Simulation summary

LiRuF6 [P312]
functional: GAM
volume: 12.7 Å³/atom

ScAgTe2 [P3m1]
functional: HSE06 hybrid DFT
theoretical band gap: 1.30 eV

Sn2CdO2Cl2 [C2/m]
functional: rVV10
remark: without LO-TO splitting
top optical phonon: 426 cm-1

CaRhNiSi2 [I-4m2], +2.4% [110] uniaxial strain, lateral dimensions fixed
functional: HSEsol
theoretical band gap: 0.00 eV